Computed values

* CHC_ads on nickel (111): rev-vdW-DF2 shortest C–Ni bond length between adsorbate and surface 1.81 Å, adsorbate C–C bond length 1.36 Å, C–H bond length in the adsorbate 1.10 Å
* bixbyite-phase In₂O₃(111) after hydroxylation, with 3.4 OH/nm² in bridging positions, surface In atom (bonded to 5 O; 1.5 Å below the adsorbate-free surface's top heavy atom) beside the adsorbed product of the step OH* + aniline → NHPh* + H2O, coverage = 0.56/nm2: r²SCAN ΔSCF on r²SCAN+rVV10 geometries (remark: the product may have lower forms) EB(In 3d5/2) − EB(substrate In 3d5/2) 0.28 eV, In 3d5/2 initial-state shift vs. the substrate line 0.34 eV, final-state component of the In 3d5/2 CLS (referenced to the substrate line) -0.06 eV
* sublimation 1/2 Sb2Cl10(s) → Cl5Sb(g) (SMILES [Cl][Sb-]1([Cl])([Cl])([Cl])[Cl+][Sb-]([Cl])([Cl])([Cl])([Cl])[Cl+]1), crystal of discrete molecules packed in P21/c, 4 f.u. in the primitive cell: PBE0-D4//rev-vdW-DF2 (remark: the same calculation in rev-vdW-DF2 missed its lab check on differences between like compounds) sublimation energy at 0 K without ZPE 71.9 kJ mol⁻¹, ΔH_subl at T = 298 K 67.0 kJ mol⁻¹
* aqueous hydrolysis step [GeCl₃(OH)₂]⁻ + H₂O → [GeCl₃(OH)₃]²⁻ + H⁺: r²SCAN-D4/SMD//B3LYP-D4 with 12 explicit outer waters (remark: the same calculation in ωB97M-V/SMD missed its lab check; the method's mean absolute error on like measurements is 2.6 log units) pK_a at 25 °C 4.5
* CH₃NCH₂ adsorbed on the N termination of epsilon-TaN(101̄1): detailed balance with unit sticking on optB88-vdW//rev-vdW-DF2 (remark: the same calculation in rev-vdW-DF2 missed its lab check on binding energies) log10 of the thermal desorption rate constant k_des in s⁻¹ at 200 °C -16.1, log10 of the thermal desorption rate constant k_des in s⁻¹ at 300 °C -10.2, log10 of the thermal desorption rate constant k_des in s⁻¹ at 400 °C -6.1
* amorphous phase of In-Ga-Zn-O with 2:1:3 cation stoichiometry, In atom (bonded to 6 O; to 5 O without the defect; 2.90 Å from the defect) at interstitial H (charge +1; as a hydroxyl; nearest metals Zn at 2.3 Å, Zn at 2.4 Å, Ga at 2.5 Å, In at 2.9 Å and In at 2.9 Å): r2SCAN (remark: such values missed their lab check, which had only other elements; a learned potential made the glass) ¹¹⁵In NQCC (C_Q) -408 MHz, asymmetry ηQ of the quadrupole coupling tensor 0.26
* GeH(GeH₃)₂-H oxidation at the Ge-H bond (Ge cluster model, oxidant: Cl₂, solvent: water), 3 further explicit waters, etchant at 1 mol/L: PBE0-D3(BJ)/SMD//B3LYP-D4 (remark: this method missed its lab check) reactant-complex free energy at 25 °C, referenced to the free reactants 24.8 kJ mol⁻¹, relative Gibbs energy of the post-reaction complex (25 °C, separated reactants as zero) -278.4 kJ mol⁻¹
* clean GaAs(001)-(2×4)β2, reaction SiH4(g) → SiH3* + H* (dissociative adsorption) at the two atoms of one dimer (bare As and bare As), one of the top dimers, in-plane cell area 2.55 nm²: transition-state theory on rev-vdW-DF2//r²SCAN+rVV10 (remark: r2SCAN+rVV10 missed its lab check on barriers; a lower path may exist) log10 of the gas-surface reaction rate in s⁻¹ per free site at a reactant gas pressure of 1 Torr and 400 °C -8.9, log10 of the gas-surface reaction rate in s⁻¹ per free site at a reactant gas pressure of 1 Torr and 550 °C -6.6, log10 of the gas-surface reaction rate in s⁻¹ per free site at a reactant gas pressure of 1 Torr and 700 °C -5.0, log10 k (s⁻¹) for barrier crossing from the adsorbed state, 400 °C -1.6, log10 k (s⁻¹) for barrier crossing from the adsorbed state, 550 °C 0.9